DFT results

- ordered Ge0.5Si0.5O2 [No. 47], V_{Si}^0 defect (site 2 of 2), supercell size: 48 atoms: DFT-r2SCAN mean outward shift of the defect site's first shell of neighbours 0.152 Å, largest shift of a host atom 0.187 Å
- MgPb2SSe2 [P3m1], neutral Pb-on-S antisite, 24-atom cell: DFT-r2SCAN mean outward shift of the defect site's first shell of neighbours 0.147 Å, largest shift of a host atom 0.321 Å
- Cd2Zn5S6Te [R3m], neutral S vacancy (site 5 of 6), 42-atom cell: DFT-r2SCAN mean outward shift of the defect site's first shell of neighbours -0.170 Å, largest shift of a host atom 0.919 Å
- Cd3Hg3SeTe5 [No. 1], V_{Hg}^0 defect (next to 4 Te), supercell size: 24 atoms: DFT-r2SCAN mean outward shift of the defect site's first shell of neighbours -0.251 Å, largest shift of a host atom 0.303 Å
- Ba2MgGa4Al3 [No. 115], V_{Ba}^0 defect, supercell size: 30 atoms: DFT-r2SCAN mean outward shift of the defect site's first shell of neighbours -0.050 Å, largest shift of a host atom 0.101 Å
- LaZrPd6 [No. 123], V_{Zr}^0 defect, supercell size: 32 atoms: DFT-r2SCAN mean outward shift of the defect site's first shell of neighbours -0.019 Å, largest shift of a host atom 0.097 Å
- ordered CsNa1.5Li0.5As [No. 6], V_{Cs}^0 defect (site 2 of 2), supercell size: 32 atoms: DFT-r2SCAN mean outward shift of the defect site's first shell of neighbours -0.064 Å, largest shift of a host atom 0.499 Å
- Ca2NiSn2 [No. 12], Ni_{Sn}^0 defect (9-fold site), supercell size: 30 atoms: DFT-r2SCAN mean outward shift of the defect site's first shell of neighbours -0.115 Å, largest shift of a host atom 0.164 Å
- PtPd3In4 [No. 166], V_{In}^0 defect (next to 5 Pd and 3 Pt), supercell size: 32 atoms: DFT-r2SCAN mean outward shift of the defect site's first shell of neighbours 0.090 Å, largest shift of a host atom 0.169 Å
- Co4Ni3Ag [No. 10], V_{Ni}^0 defect (next to 2 Ag, 7 Co and 3 Ni), supercell size: 32 atoms: DFT-r2SCAN mean outward shift of the defect site's first shell of neighbours -0.013 Å, largest shift of a host atom 0.127 Å
- Al2S3 [No. 148], V_{Al}^0 defect (site 2 of 3), supercell size: 70 atoms: DFT-r2SCAN mean outward shift of the defect site's first shell of neighbours 0.039 Å, largest shift of a host atom 0.108 Å
- CaFeSbO5 [C2/c], neutral Fe vacancy, 32-atom cell: DFT-r2SCAN mean outward shift of the defect site's first shell of neighbours 0.078 Å, largest shift of a host atom 0.930 Å